Computed values

- Ca10Sb2Te7 (No. 119): r²SCAN+rVV10 cell volume per atom 32.4 A^3/atom
- BaScThZrN4 (P2/m): r2SCAN cell volume per atom 15.2 A^3/atom